First-principles data

When Mn at a substitutional site (Mn$_{\mathrm{Ge}}$) in diamond-cubic Ge (net magnetization 3 μB (q = 0), 4 μB (q = -1)) is calculated with HISS (remark: may be a broken-symmetry spin state), the ΔQ (0/-1) is 1.84 amu^½ Å and the peak atomic displacement for the 0/-1 charge-state pair is 0.08 Å.
We ran HISS on interstitial Ti in monoclinic HfO2 (P21/c) (net spin 1 μB at charge +1 and 0 μB at charge 0) (remark: the spin is unsure) and found that its ΔQ (+1/0) is 2.90 amu^½ Å and its peak atomic displacement for the +1/0 charge-state pair is 0.19 Å.
When the K interstitial (K$_{\mathrm{i}}$) in α-quartz SiO$_{2}$ (net magnetization 0 μB (q = +1), 1 μB (q = 0)) is calculated with DD-r2SCAN (remark: one charge is never the lowest (negative U)), the ΔQ (+1/0) is 9.92 amu^½ Å and the peak atomic displacement for the +1/0 charge-state pair is 0.87 Å.
When a N-site vacancy complexed with a Si-on-N antisite defect (V$_{\mathrm{N}}$–Si$_{\mathrm{N}}$) in beta-Si$_{3}$N$_{4}$ (P6$_{3}$/m) (first N site 3-coordinate by Si, mean 1.73 Å, second N site 3-coordinate by Si, mean 1.74 Å, spin-only moments 1 μB (charge +1) and 0 μB (charge 0), charge 0 in a higher-lying local minimum) is calculated with DD-r2SCAN, the ΔQ (+1/0) is 1.59 amu^½ Å and the peak atomic displacement for the +1/0 charge-state pair is 0.21 Å.
We ran r2SCAN on P on O's site in InGaZnO4 (P2/m) (with its cations ordered, on the O site with 3 In + 1 Zn neighbours at a mean 2.12 Å, net spin 0 μB at charge +7 and 1 μB at charge +6, in a metastable form at charge +7) (remark: it has rearranged away from the named sites; one charge is never the lowest (negative U); an unsure charge correction; one charge would lose its carrier to a band) and found that its ΔQ (+7/+6) is 10.76 amu^½ Å and its peak atomic displacement for the +7/+6 charge-state pair is 0.72 Å.
We ran HISS on a Ga-on-Al substitution (Ga$_{\mathrm{Al}}$) in α-Al$_{2}$O$_{3}$ (net magnetization 1 μB (q = +1), 0 μB (q = 0)) and found that its ΔQ (+1/0) is 2.05 amu^½ Å and its peak atomic displacement for the +1/0 charge-state pair is 0.19 Å.
We ran HSE06 on O vacancy near the amorphous Al$_{2}$O$_{3}$/amorphous InGaZnO$_{4}$ interface (within a-Al$_{2}$O$_{3}$, 0.6 Å beyond interface 1, first shell of 3 Al) (remark: one site in one model; one charge is only metastable; not converged with the cell's size; a lower structure may be missing; this method missed its lab check; includes rebonding) and found that its ΔQ (+2/0) is 17.7 amu^½ Å.
We ran r2SCAN on an Os-on-Ga substitution (Os$_{\mathrm{Ga}}$) in wurtzite GaN (P6$_{3}$mc) (net magnetization 1 μB (q = +2), 0 μB (q = +1)) and found that its ΔQ (+2/+1) is 1.30 amu^½ Å and its peak atomic displacement for the +2/+1 charge-state pair is 0.07 Å.
We ran HSE06 on Al on Si's site next to a vacancy of Si in diamond cubic Si (Fd-3m) (net spin 2 μB at charge -1 and 1 μB at charge -2) (remark: the spin is unsure; it has rearranged away from the named sites) and found that its ΔQ (-1/-2) is 1.78 amu^½ Å and its peak atomic displacement for the -1/-2 charge-state pair is 0.26 Å.
We ran HSE06 on a Hg-on-Zr substitution (Hg$_{\mathrm{Zr}}$) in baddeleyite (ZrO$_{2}$) (net magnetization 1 μB (q = -3), 0 μB (q = -4)) (remark: one charge is never the lowest (negative U); it has rearranged away from the named sites) and found that its ΔQ (-3/-4) is 6.92 amu^½ Å and its peak atomic displacement for the -3/-4 charge-state pair is 0.45 Å.
When interstitial C (C$_{\mathrm{i}}$) in 4H-SiC (spin magnetic moments of 2 and 1 μB in charge states 0 and -1, respectively, metastable in charge state 0) is calculated with HISS, the ΔQ (0/-1) is 2.37 amu^½ Å and the peak atomic displacement for the 0/-1 charge-state pair is 0.37 Å.